Simulation summary

| compound | symmetry | functional | bulk modulus B [GPa] |
|---|---|---|---|
| As2CoNiTi4 | Pm, No. 6 | r²SCAN | 153 |
| Au3Sb4Tb3 | I-43d, No. 220 | r²SCAN | 88 |